bare Ru(0001), one impact of a neutral 5 eV Cl atom, incident along the normal, aimed at a point 0.1 Å from the highest Ru atom, on a line that passes 0.10 Å from Ru at the top and 1.48 Å from Ru 2.0 Å below the top, slab at 0 K, depths below the host's highest atom, negative above it
functional: r2SCAN molecular dynamics
remark: one trajectory, not a mean
gain in potential energy (at 75.5 fs): 0.81 eV
gain in potential energy (at 101.3 fs): 2.34 eV
gain in potential energy (at 181.7 fs): 1.98 eV
gain in potential energy (at 262.1 fs): 0.86 eV
gain in potential energy (at 334.1 fs): -0.77 eV
gain in potential energy (at 392.2 fs): -1.18 eV

adsorbate-free rutile SnO$_{2}$(110), band of the Sn-Cl stretch of Cl bonded to Sn (one mode per cell) at the reacting site after the step HfCl4 → HfCl3* + Cl*, 1.3 nm² cell
functional: r2SCAN+rVV10
remark: such values missed their lab check in r2SCAN+rVV10; the product may have lower forms; less sure, as it couples to atoms that were held
harmonic wavenumber: 353 cm-1

Ni2 Si1 [Pnma, No. 62], B interstitial defect ($\mathrm{B_{i}}$), most stable site, B next to 5 Ni and 3 Si
functional: DFT (r2SCAN)
shortest B-Ni distance: 1.88 Å
shortest B-Si distance: 2.04 Å
distance of B from the nearest ideal Ni site: 1.44 Å

4H-SiC, defect pair of a substitutional vanadium impurity at the Si site and a substitutional Be impurity at the Si site, 4H polytype, charge 0, spin 1/2, on the hexagonal site of Si and the quasi-cubic site of Si, about C1 symmetry, nucleus: Be with 3 C at 1.81 to 1.89 Å, part of the defect, 2.26 Å from the atom with the most spin
functional: DD-PBE0 on HSE06 geometries
isotropic ⁹Be hyperfine coupling a: 3.14 MHz
axial ⁹Be hyperfine coupling b (A∥ = a + 2b): -1.49 MHz
quadrupole coupling eQVzz/h of ⁹Be: 1.44 MHz
net spin on the atom (in its Voronoi cell): 0.059 electrons

otherwise clean GaP(110), reaction AsH3(g) + Cl* → AsH2* + HCl(g) (exchange with a surface group; the molecule's H atom bonds to the surface group's Cl atom, and the rest of the molecule stays on the surface) at a surface Ga atom, a neighbouring P bears H, 1.25 nm² cell
functional: r2SCAN+rVV10
change in the cell's outward dipole (at the transition state, from the surface before the step): 0.28 e Å
change in the cell's outward dipole (after the step, with any gaseous product gone, from the surface before the step): 0.12 e Å

clean CoSi$_{2}$(111) surface with Si–Co–Si trilayer termination, surface Co atom (bonded to 7 Si, and to W of the adsorbate; 0.3 Å below the adsorbate-free surface's top heavy atom) beside reacted WCl6 (split into Cl5W (on Co and Si) and Cl (on Si)), coverage 0.91 per nm²
functional: r2SCAN ΔSCF on r2SCAN+rVV10 geometries
remark: its lab check passed, but had no case like this; its calibration, in a metal, may not carry over; other products may be lower
core-level Co 2p3/2 binding energy (from the Fermi level, calibrated to one measured line): 778.88 eV

Al-site-doped AlN (P63mc, [In]/([In]+[Al]) = 2.78%, N_In = 1.3×10²¹ cm⁻³), periodic array of neutral dopants, at the undoped r2SCAN lattice, no spin-orbit coupling
functional: LAK on r2SCAN geometries
remark: not checked against measurements
number of free carriers per dopant in the host's bands: 0.00

clean (110) face of GaSb, neutral Bi atom on Sb's site, 1.58 nm² cell
functional: r2SCAN+rVV10
Bader charge of the Bi atom (in the top atomic layer): -0.17 e
Bader charge of the Bi atom (in the second atomic layer): -0.29 e
Bader charge of the Bi atom (in the third atomic layer): -0.29 e
Bader charge of the Bi atom (in the fourth atomic layer): -0.29 e
Bader charge of the Bi atom (in the sixth atomic layer): -0.29 e

α-cristobalite SiO$_{2}$(101) surface with 4.9 single silanol groups per nm², band of the symmetric Ge-O stretch of OH bonded to Ge (one mode per cell) at the reacting site before the step Ge-O-H* + HfCl4 → Ge-O-HfCl3* + HCl (earlier: GeCl4 binds at O-H and loses Cl as HCl, then H2O replaces the grafted group's Cl with OH, releasing HCl (three times)), 1.6 nm² cell
functional: r2SCAN+rVV10
remark: not checked against measurements; less sure, as it couples to atoms that were held
infrared intensity (per cell, field normal to the surface): 4.7 km/mol

elementary step *Al(CH$_{3}$)$_{3}$Cl + *MoCl$_{4}$ → *Al(CH$_{3}$)$_{2}$Cl + *Mo(CH$_{3}$)Cl$_{4}$ on the Mo(111) surface
functional: RPBE//rev-vdW-DF2
remark: the path may rise further; the barrier may be far too high, as the path may not begin at the reactant's lowest pose; only an estimate, as no saddle converged; further bonds break past the saddle
activation barrier from the separately adsorbed reactants: 0.57 eV

reaction Si2H6* → 2 SiH3* on Si-terminated tetragonal WSi2(112) precovered with 4.0 N(CH3)2 per nm², 1.24 nm² cell
functional: harmonic transition-state theory on r2SCAN+rVV10//rev-vdW-DF2
remark: the same calculation in rev-vdW-DF2 missed its lab check on clean surfaces' barriers; DFT didn't follow the whole path
log10 of the forward rate constant in s⁻¹ (200 °C): -1.5
log10 of the forward rate constant in s⁻¹ (300 °C): 0.5
log10 of the forward rate constant in s⁻¹ (400 °C): 2.0
log10 of the backward rate constant in s⁻¹ (300 °C, per site at unit coverages): -4.1
log10 of the reaction probability per collision from the gas (300 °C, if the layer doesn't block it): -12.0

amorphous In-Ga-Zn oxide (In:Ga:Zn = 2:1:1), In atom (bonded to 5 O; 3.55 Å from the defect) at an O vacancy with one H 3.4 Å away (charge -1; as H on metal; the missing O was bonded to 3 In and 1 Zn; the metals nearest to the vacant site are Ga at 1.6 Å, In at 1.7 Å, In at 2.4 Å, Zn at 3.0 Å and In at 3.6 Å)
functional: DFT (r2SCAN)
remark: such values missed their lab check, which had only other elements; a learned potential made the glass; metals trap two of the electrons, and in HSE06 such forms are almost never as stable as charge +1
quadrupole coupling C_Q of ¹¹⁵In: -134 MHz
field-gradient asymmetry η: 0.74

Ge1 Te1 [R3m, No. 160], polar rhombohedral structure, in biaxial tension in (11-20), equal strains in the plane, free along its normal
functional: DFT (r2SCAN)
lowest phonon frequency (over a small supercell's wavevectors without the translations, negative if imaginary, at 6% biaxial strain): 1.07 THz

orthorhombic antipolar Hf$_{0.5}$Zr$_{0.5}$O$_{2}$ (space group No. 61, Pbca) containing calcium on 6.25% of its cation sites and charge-balancing oxygen vacancies on 3.12% of its O sites, clamped to the polar phase's (111) plane at -2% biaxial strain, in its own lowest orientation, one quasi-random Hf15Zr15Ca2O62 cell
functional: r2SCAN+rVV10
effective coordination number of O: 3.4
mean bond length of O: 2.124 Å

hydroxylated α-Al$_{2}$O$_{3}$(0001) with a bridging OH density of 15.3 nm⁻², loss peak (mostly the O-H stretch of OH bonded to Hf; the higher in wavenumber of 2 such) in the infrared difference spectrum (after less before, reacting groups only, field normal to the surface, 20 cm-1 line width) of the step O-H* + O-Hf(OH)3* → (O)2Hf(OH)2* + H2O (earlier: HfCl4 binds at O-H and loses Cl as HCl, then H2O replaces the grafted group's Cl with OH, releasing HCl (three times)), 1.4 nm² cell
functional: r2SCAN+rVV10
remark: such values missed their lab check in r2SCAN+rVV10; the product may have lower forms
harmonic wavenumber: 3870 cm-1

zinc-blende SiGe [F$\bar{4}$3m, No. 216], defect pair of a Si monovacancy and a substitutional B impurity at the Si site ($\mathrm{V_{Si}}$–$\mathrm{B_{Si}}$), an ordered alloy, net spin 1 μB at charge -2 and 0 μB at charge -3
functional: hybrid DFT (HSE06)
remark: the spin is unsure; the same atoms are lower as another defect; the pair isn't bound at some charges; such energies were too low in their lab check
vertical photoionization energy (electron release from charge -3): 0.23 eV
vertical emission energy if radiative (hole capture at charge -3): 0.87 eV